DFT results

formula & symmetry & system & theory & strain-induced change in total energy [meV per atom] & mean in-plane stress (negative in compression) [GPa] \\
\hline
FeCoNi$_{2}$ & Pmmm & biaxially strained by -1% in the (001) plane & EAM (force field) & 2.241 & -3.337 \\
SiO$_{2}$ & Ima2 & biaxially strained by -1.6% in the (001) plane & PBEsol & 3.517 & -1.573 \\